Computed values

formula, space group, case, method, remark, ¹¹⁵In isotropic hyperfine constant [MHz], b(¹¹⁵In) (A∥ = a + 2b) [MHz]
InGaZnO4, P2/m, "Re on Ga's site, Ga and Zn ordered in rows, charge +3, spin 1/2, about Cs symmetry, nucleus: In with 6 O at 2.11 to 2.36 Å, 3.72 Å from the atom with the most spin, mean of 2 alike", hybrid DFT (HSE06), the isotropic part lacks core polarization, 11.3, 1.19
bixbyite indium oxide, -, "vacancy–Mg complex (V(O)–Mg(In)), charge +2, spin 1/2, on the In site with 6 O at a mean 2.19 Å, about C1 symmetry, nucleus: In with 6 O at 2.12 to 2.36 Å, 4.62 Å from the atom with the most spin", hybrid DFT (HSE06), the isotropic part lacks core polarization, -117, 3.22